Relaxed structures from a DFT study of HCOOH adsorbed on Ru(0001) precovered with 1.3 dmbd per nm²

They can include metastable forms and reference structures, such as a clean host or a free molecule. Learned potentials proposed many of the starting structures, and made any amorphous part.

A slab (C13H22O2Ru100), relaxed in rev-vdW-DF2 with the first 50 atoms held:
137
Lattice="13.5531 0 0 -6.7765 11.7373 0 0 0 25" pbc="T T F"
Ru 0 1.565 6
Ru 2.711 1.565 6
Ru 5.421 1.565 6
Ru 8.132 1.565 6
Ru 10.842 1.565 6
Ru -1.355 3.912 6
Ru 1.355 3.912 6
Ru 4.066 3.912 6
Ru 6.777 3.912 6
Ru 9.487 3.912 6
Ru -2.711 6.26 6
Ru 0 6.26 6
Ru 2.711 6.26 6
Ru 5.421 6.26 6
Ru 8.132 6.26 6
Ru -4.066 8.607 6
Ru -1.355 8.607 6
Ru 1.355 8.607 6
Ru 4.066 8.607 6
Ru 6.776 8.607 6
Ru -5.421 10.955 6
Ru -2.711 10.955 6
Ru 0 10.955 6
Ru 2.711 10.955 6
Ru 5.421 10.955 6
Ru 1.355 0.782 8.138
Ru 4.066 0.782 8.138
Ru 6.777 0.782 8.138
Ru 9.487 0.782 8.138
Ru 12.198 0.782 8.138
Ru 0 3.13 8.138
Ru 2.711 3.13 8.138
Ru 5.421 3.13 8.138
Ru 8.132 3.13 8.138
Ru 10.843 3.13 8.138
Ru -1.355 5.477 8.138
Ru 1.355 5.477 8.138
Ru 4.066 5.477 8.138
Ru 6.777 5.477 8.138
Ru 9.487 5.477 8.138
Ru -2.711 7.825 8.138
Ru 0 7.825 8.138
Ru 2.711 7.825 8.138
Ru 5.421 7.825 8.138
Ru 8.132 7.825 8.138
Ru -4.066 10.172 8.138
Ru -1.355 10.172 8.138
Ru 1.355 10.172 8.138
Ru 4.066 10.172 8.138
Ru 6.777 10.172 8.138
Ru -0.001 10.951 10.23
Ru -0.005 1.567 10.268
Ru 2.704 1.566 10.251
Ru 5.43 1.558 10.279
Ru 8.128 1.567 10.271
Ru 10.848 1.565 10.277
Ru -1.355 3.915 10.273
Ru 1.351 3.914 10.285
Ru 4.062 3.918 10.271
Ru 6.787 3.913 10.283
Ru 9.488 3.912 10.283
Ru -2.716 6.27 10.26
Ru 0.004 6.254 10.283
Ru 2.711 6.267 10.256
Ru 5.428 6.262 10.26
Ru 8.126 6.265 10.274
Ru -4.065 8.606 10.278
Ru -1.356 8.591 10.284
Ru 1.354 8.607 10.293
Ru 4.076 8.597 10.283
Ru 6.77 8.606 10.266
Ru -5.415 10.972 10.272
Ru -2.714 10.962 10.289
Ru 2.708 10.954 10.284
Ru 5.414 10.963 10.268
Ru 1.339 0.817 12.332
Ru 9.522 0.798 12.337
Ru 12.2 0.787 12.338
Ru -0.006 3.126 12.342
Ru 8.166 3.14 12.333
Ru 10.839 3.136 12.341
Ru 2.689 3.154 12.338
Ru 5.406 3.168 12.343
Ru 6.785 5.443 12.337
Ru -1.379 5.457 12.329
Ru 1.381 5.457 12.33
Ru 4.028 5.497 12.318
Ru 9.511 5.456 12.332
Ru -2.694 7.8 12.328
Ru 2.714 7.825 12.327
Ru -1.38 10.149 12.332
Ru -4.071 10.193 12.348
Ru 1.399 10.184 12.345
Ru 4.041 10.194 12.325
Ru 6.796 10.23 12.339
Ru 6.805 0.765 12.432
Ru 0.003 7.777 12.41
Ru 5.394 7.828 12.43
Ru 8.134 7.844 12.407
Ru 4.078 0.802 12.456
C 8.004 9.332 14.123
C -0.174 11.03 14.079
C 4.324 2.236 14.151
H -1.036 10.266 14.21
H 5.177 3.009 14.25
H 7.117 10.016 14.327
H 0.004 5.567 14.375
C 6.223 0.639 14.498
C 4.737 0.891 14.521
C 7.846 7.937 14.547
H -4.649 9.833 14.54
H 0.73 10.582 14.547
H 3.428 2.652 14.648
H 7.042 5.216 14.615
C 6.501 7.363 14.623
O 0.014 7.973 14.595
C 5.301 8.142 14.602
H 5.347 9.21 14.832
H 4.409 7.653 15.002
H 5.352 5.59 15.102
C 6.389 5.949 15.147
H -3.638 7.794 15.141
H 9.048 6.254 15.258
H 8.139 1.113 15.396
H 6.973 2.449 15.449
O 0.013 5.83 15.375
C 8.944 7.34 15.4
H 2.852 0.362 15.458
C 7.074 1.355 15.527
C 0.017 7.13 15.5
H -2.697 10.807 15.519
C 3.927 0.158 15.572
H 6.723 5.918 16.202
H 6.77 1.059 16.55
H 8.748 7.53 16.474
H 4.233 0.489 16.584
H 0.024 7.457 16.554

A slab (C13H22O2Ru100), relaxed in rev-vdW-DF2 with the first 50 atoms held:
137
Lattice="13.5531 0 0 -6.7765 11.7373 0 0 0 25" pbc="T T F"
Ru 0 1.565 6
Ru 2.711 1.565 6
Ru 5.421 1.565 6
Ru 8.132 1.565 6
Ru 10.842 1.565 6
Ru -1.355 3.912 6
Ru 1.355 3.912 6
Ru 4.066 3.912 6
Ru 6.777 3.912 6
Ru 9.487 3.912 6
Ru -2.711 6.26 6
Ru 0 6.26 6
Ru 2.711 6.26 6
Ru 5.421 6.26 6
Ru 8.132 6.26 6
Ru -4.066 8.607 6
Ru -1.355 8.607 6
Ru 1.355 8.607 6
Ru 4.066 8.607 6
Ru 6.776 8.607 6
Ru -5.421 10.955 6
Ru -2.711 10.955 6
Ru 0 10.955 6
Ru 2.711 10.955 6
Ru 5.421 10.955 6
Ru 1.355 0.782 8.138
Ru 4.066 0.782 8.138
Ru 6.777 0.782 8.138
Ru 9.487 0.782 8.138
Ru 12.198 0.782 8.138
Ru 0 3.13 8.138
Ru 2.711 3.13 8.138
Ru 5.421 3.13 8.138
Ru 8.132 3.13 8.138
Ru 10.843 3.13 8.138
Ru -1.355 5.477 8.138
Ru 1.355 5.477 8.138
Ru 4.066 5.477 8.138
Ru 6.777 5.477 8.138
Ru 9.487 5.477 8.138
Ru -2.711 7.825 8.138
Ru 0 7.825 8.138
Ru 2.711 7.825 8.138
Ru 5.421 7.825 8.138
Ru 8.132 7.825 8.138
Ru -4.066 10.172 8.138
Ru -1.355 10.172 8.138
Ru 1.355 10.172 8.138
Ru 4.066 10.172 8.138
Ru 6.777 10.172 8.138
Ru 5.424 6.26 10.232
Ru -0.001 10.951 10.23
Ru -0.006 1.565 10.266
Ru 2.702 1.566 10.252
Ru 5.429 1.554 10.281
Ru 8.13 1.567 10.273
Ru 10.849 1.566 10.28
Ru -1.357 3.914 10.274
Ru 1.351 3.912 10.283
Ru 4.061 3.919 10.275
Ru 6.792 3.902 10.272
Ru 9.486 3.91 10.282
Ru -2.717 6.272 10.265
Ru 0.003 6.253 10.285
Ru 2.711 6.267 10.261
Ru 8.13 6.267 10.283
Ru -4.058 8.607 10.255
Ru -1.355 8.589 10.284
Ru 1.353 8.607 10.29
Ru 4.071 8.605 10.272
Ru 6.764 8.599 10.278
Ru -5.415 10.966 10.272
Ru -2.713 10.961 10.29
Ru 2.709 10.953 10.285
Ru 5.411 10.962 10.269
Ru 1.34 0.81 12.33
Ru 9.522 0.792 12.336
Ru 12.202 0.789 12.339
Ru -0.006 3.126 12.341
Ru 2.686 3.147 12.332
Ru 5.412 3.137 12.334
Ru 8.16 3.141 12.334
Ru 10.838 3.137 12.342
Ru 6.804 5.444 12.343
Ru -1.379 5.459 12.331
Ru 1.379 5.452 12.327
Ru 4.031 5.505 12.343
Ru 9.509 5.464 12.338
Ru -2.713 7.802 12.331
Ru 2.71 7.841 12.325
Ru -1.384 10.147 12.33
Ru -4.063 10.183 12.336
Ru 1.402 10.18 12.345
Ru 4.05 10.192 12.331
Ru 6.786 10.219 12.348
Ru 6.805 0.764 12.431
Ru 0.003 7.775 12.407
Ru 5.397 7.804 12.446
Ru 8.121 7.858 12.444
Ru 4.075 0.803 12.46
C 5.617 6.341 14.105
C 7.886 9.293 14.146
C -0.167 11.018 14.071
C 4.333 2.223 14.159
H 5.193 2.99 14.249
H 6.476 5.574 14.233
H -1.028 10.253 14.206
H 7.033 10.064 14.261
H 0.022 5.558 14.374
C 6.231 0.625 14.498
C 4.745 0.877 14.525
C 6.005 7.688 14.508
C 7.49 7.942 14.514
H 0.739 10.57 14.536
H 4.708 5.91 14.579
O 0.019 7.966 14.59
H -4.769 9.71 14.64
H 3.441 2.643 14.657
H 2.856 0.344 15.448
H 8.149 1.09 15.396
O 0.042 5.824 15.373
H 8.218 6.108 15.445
H -4.156 7.431 15.407
H 4.094 8.168 15.41
H 5.257 9.507 15.449
C 7.085 1.337 15.527
H 6.989 2.431 15.451
C 0.037 7.124 15.496
C 8.329 7.199 15.534
C 5.159 8.414 15.535
H -2.7 10.783 15.494
C 3.93 0.134 15.564
H 6.78 1.04 16.55
H 0.053 7.452 16.549
H 4.234 0.45 16.581
H 8.028 7.49 16.559
H 5.469 8.124 16.558

A slab (C13H22O2Ru100), relaxed in rev-vdW-DF2 with the first 50 atoms held:
137
Lattice="13.5531 0 0 -6.7765 11.7373 0 0 0 25" pbc="T T F"
Ru 0 1.565 6
Ru 2.711 1.565 6
Ru 5.421 1.565 6
Ru 8.132 1.565 6
Ru 10.842 1.565 6
Ru -1.355 3.912 6
Ru 1.355 3.912 6
Ru 4.066 3.912 6
Ru 6.777 3.912 6
Ru 9.487 3.912 6
Ru -2.711 6.26 6
Ru 0 6.26 6
Ru 2.711 6.26 6
Ru 5.421 6.26 6
Ru 8.132 6.26 6
Ru -4.066 8.607 6
Ru -1.355 8.607 6
Ru 1.355 8.607 6
Ru 4.066 8.607 6
Ru 6.776 8.607 6
Ru -5.421 10.955 6
Ru -2.711 10.955 6
Ru 0 10.955 6
Ru 2.711 10.955 6
Ru 5.421 10.955 6
Ru 1.355 0.782 8.138
Ru 4.066 0.782 8.138
Ru 6.777 0.782 8.138
Ru 9.487 0.782 8.138
Ru 12.198 0.782 8.138
Ru 0 3.13 8.138
Ru 2.711 3.13 8.138
Ru 5.421 3.13 8.138
Ru 8.132 3.13 8.138
Ru 10.843 3.13 8.138
Ru -1.355 5.477 8.138
Ru 1.355 5.477 8.138
Ru 4.066 5.477 8.138
Ru 6.777 5.477 8.138
Ru 9.487 5.477 8.138
Ru -2.711 7.825 8.138
Ru 0 7.825 8.138
Ru 2.711 7.825 8.138
Ru 5.421 7.825 8.138
Ru 8.132 7.825 8.138
Ru -4.066 10.172 8.138
Ru -1.355 10.172 8.138
Ru 1.355 10.172 8.138
Ru 4.066 10.172 8.138
Ru 6.777 10.172 8.138
Ru 0.007 1.55 10.284
Ru 2.707 1.563 10.266
Ru 5.417 1.56 10.283
Ru 8.135 1.566 10.271
Ru 10.841 1.575 10.284
Ru -1.364 3.909 10.271
Ru 1.361 3.917 10.265
Ru 4.068 3.926 10.278
Ru 6.778 3.915 10.279
Ru 9.489 3.913 10.26
Ru -2.707 6.257 10.273
Ru 0.004 6.257 10.274
Ru 2.711 6.26 10.288
Ru 5.421 6.262 10.258
Ru 8.122 6.259 10.293
Ru -4.065 8.601 10.285
Ru -1.353 8.603 10.271
Ru 1.358 8.608 10.276
Ru 4.062 8.609 10.271
Ru 6.775 8.612 10.28
Ru -5.415 10.956 10.266
Ru -2.711 10.957 10.265
Ru -0.004 10.955 10.261
Ru 2.712 10.956 10.274
Ru 5.422 10.963 10.266
Ru 12.183 0.747 12.329
Ru 6.824 0.758 12.326
Ru 9.473 0.759 12.336
Ru 0.027 3.135 12.317
Ru 2.745 3.147 12.338
Ru 5.444 3.09 12.338
Ru 8.122 3.081 12.315
Ru 1.382 5.489 12.345
Ru 9.47 5.502 12.337
Ru -2.705 7.847 12.325
Ru 0.002 7.866 12.334
Ru 2.671 7.86 12.33
Ru 8.155 7.859 12.324
Ru -4.06 10.123 12.333
Ru -1.329 10.142 12.323
Ru 1.356 10.171 12.337
Ru 4.065 10.187 12.328
Ru 6.767 10.17 12.324
Ru 1.331 0.786 12.408
Ru 4.079 0.773 12.421
Ru 10.83 3.1 12.425
Ru 6.795 5.431 12.392
Ru -1.335 5.473 12.414
Ru 4.028 5.496 12.411
Ru 5.408 7.893 12.351
C 4.035 2.294 14.133
C -0.173 4.638 14.149
C 5.388 5.977 14.096
H -0.042 3.527 14.321
H 4.32 5.496 14.316
H 3.134 2.936 14.37
H 9.277 5.795 14.422
H 4.937 2.83 14.514
C -1.474 5.179 14.546
O 6.435 5.337 14.51
C 1.42 0.945 14.584
C 3.96 0.895 14.585
C 11.014 2.856 14.598
C 10.915 4.283 14.579
H 0.704 5.164 14.578
O 5.295 7.342 14.553
C 2.674 0.24 14.677
H 1.428 2.004 14.863
H 11.965 2.386 14.867
H 6.186 7.559 14.913
H -3.404 9.894 14.857
H 0.566 0.408 15.01
H 10.144 2.318 14.983
H 8.784 4.156 14.991
C 9.601 4.887 15.01
H 6.062 0.86 15.08
H -0.599 7.04 15.204
H -2.37 7.051 15.224
H -5.144 10.146 15.172
H -1.493 11.013 15.218
C -4.147 10.593 15.281
C 5.129 0.353 15.375
C -1.487 6.422 15.409
H 9.684 5.287 16.038
H -3.926 10.677 16.363
H 4.973 0.523 16.458
H -1.478 6.146 16.481

A slab (C13H22O2Ru100), relaxed in rev-vdW-DF2 with the first 50 atoms held:
137
Lattice="13.5531 0 0 -6.7765 11.7373 0 0 0 25" pbc="T T F"
Ru 0 1.565 6
Ru 2.711 1.565 6
Ru 5.421 1.565 6
Ru 8.132 1.565 6
Ru 10.842 1.565 6
Ru -1.355 3.912 6
Ru 1.355 3.912 6
Ru 4.066 3.912 6
Ru 6.777 3.912 6
Ru 9.487 3.912 6
Ru -2.711 6.26 6
Ru 0 6.26 6
Ru 2.711 6.26 6
Ru 5.421 6.26 6
Ru 8.132 6.26 6
Ru -4.066 8.607 6
Ru -1.355 8.607 6
Ru 1.355 8.607 6
Ru 4.066 8.607 6
Ru 6.776 8.607 6
Ru -5.421 10.955 6
Ru -2.711 10.955 6
Ru 0 10.955 6
Ru 2.711 10.955 6
Ru 5.421 10.955 6
Ru 1.355 0.782 8.138
Ru 4.066 0.782 8.138
Ru 6.777 0.782 8.138
Ru 9.487 0.782 8.138
Ru 12.198 0.782 8.138
Ru 0 3.13 8.138
Ru 2.711 3.13 8.138
Ru 5.421 3.13 8.138
Ru 8.132 3.13 8.138
Ru 10.843 3.13 8.138
Ru -1.355 5.477 8.138
Ru 1.355 5.477 8.138
Ru 4.066 5.477 8.138
Ru 6.777 5.477 8.138
Ru 9.487 5.477 8.138
Ru -2.711 7.825 8.138
Ru 0 7.825 8.138
Ru 2.711 7.825 8.138
Ru 5.421 7.825 8.138
Ru 8.132 7.825 8.138
Ru -4.066 10.172 8.138
Ru -1.355 10.172 8.138
Ru 1.355 10.172 8.138
Ru 4.066 10.172 8.138
Ru 6.777 10.172 8.138
Ru -0.002 10.952 10.235
Ru -0.004 1.572 10.26
Ru 2.706 1.568 10.252
Ru 5.429 1.556 10.28
Ru 8.126 1.569 10.259
Ru 10.846 1.568 10.29
Ru -1.356 3.912 10.277
Ru 1.35 3.914 10.287
Ru 4.059 3.92 10.273
Ru 6.79 3.912 10.283
Ru 9.491 3.91 10.289
Ru -2.716 6.265 10.265
Ru 0.003 6.258 10.279
Ru 2.712 6.264 10.266
Ru 5.424 6.263 10.257
Ru 8.13 6.269 10.276
Ru -4.068 8.609 10.273
Ru -1.359 8.597 10.273
Ru 1.358 8.61 10.28
Ru 4.077 8.596 10.278
Ru 6.77 8.604 10.266
Ru -5.412 10.969 10.272
Ru -2.711 10.961 10.292
Ru 2.708 10.955 10.286
Ru 5.416 10.962 10.269
Ru 1.332 0.818 12.332
Ru 9.504 0.775 12.33
Ru 12.216 0.763 12.331
Ru 0.017 3.128 12.332
Ru 8.135 3.14 12.327
Ru 2.688 3.153 12.341
Ru 5.412 3.169 12.344
Ru 6.784 5.447 12.328
Ru -1.346 5.502 12.325
Ru 1.367 5.484 12.341
Ru 4.033 5.499 12.319
Ru 9.49 5.479 12.324
Ru -2.67 7.803 12.33
Ru 0.004 7.785 12.335
Ru 2.69 7.829 12.331
Ru -4.069 10.191 12.349
Ru 4.041 10.192 12.326
Ru 6.797 10.231 12.336
Ru 6.809 0.766 12.446
Ru 10.841 3.131 12.411
Ru 5.394 7.826 12.434
Ru 8.134 7.846 12.41
Ru -1.365 10.137 12.351
Ru 1.389 10.171 12.353
Ru 4.076 0.804 12.452
C 4.308 2.243 14.144
C 8.009 9.325 14.122
C -0.185 11.037 14.101
H 5.163 3.014 14.249
H -1.044 10.264 14.23
H 7.128 10.017 14.325
H 10.901 1.013 14.385
C 6.201 0.646 14.509
C 4.715 0.897 14.52
H -4.637 9.82 14.534
H 3.41 2.662 14.637
O 10.843 3.407 14.584
C 6.485 7.375 14.634
C 7.837 7.934 14.551
C 5.294 8.164 14.603
H 0.718 10.602 14.579
H 7.015 5.23 14.671
H 5.347 9.235 14.821
H 4.395 7.688 15.005
H 5.323 5.615 15.126
C 6.36 5.971 15.182
H -3.647 7.774 15.15
H 9.029 6.241 15.256
H 2.822 0.372 15.441
O 10.91 1.274 15.386
H 6.965 2.461 15.44
C 8.931 7.327 15.403
H 8.098 1.09 15.452
C 7.038 1.367 15.546
C 10.878 2.578 15.501
H -2.726 10.818 15.523
C 3.896 0.17 15.568
H 6.674 5.963 16.244
H 8.733 7.513 16.477
H 4.192 0.506 16.581
H 6.699 1.101 16.566
H 10.882 2.917 16.55
